Ru2W3CN4 [P3m1]
functional: DFT-PBEsol
DOS near E_F (about ±0.2 eV): 0.580 states/eV per atom
spin polarization P close to the Fermi level: 2.95 %
highest spin moment of any atom: 0.227 Bohr magnetons

InPd₂Ca₂ [#71]
functional: DFT-PBEsol
room-temperature resistivity: 12.8 μΩ·cm

Cd2Hg4Se5S [Cm]
functional: DFT-PBEsol
transverse elastic wave velocity in the polycrystal: 1.412 km/s
Debye temperature (elastic): 156.2 K

BaPdNiAl [R3m]
functional: r2SCAN+rVV10
volume per atom: 22.3 Å³ per atom